Calculated properties

fluorite CdF2 (space group Fm-3m) by DFT-HSE06 => highest Γ-point phonon frequency including LO-TO splitting 383 1/cm, LO(Γ) frequency 383 1/cm [experimental value: zone-centre LO phonon 403 cm⁻¹ (fluorite, 80 K)]
CrBr3 (space group R-3) by revPBE (remark: it relaxed far from the starting structure) => highest Γ-point phonon frequency including LO-TO splitting 286 1/cm
rock-salt niobium(IV) carbide (space group Fm-3m) by DFT-PBE (remark: the same as without the splitting, since it is a metal in PBE) => highest Γ-point phonon frequency including LO-TO splitting 517 1/cm
ilmenite cobalt metatitanate by r2SCAN+D4 (remark: with HSE06's ε∞) => highest Γ-point phonon frequency including LO-TO splitting 781 1/cm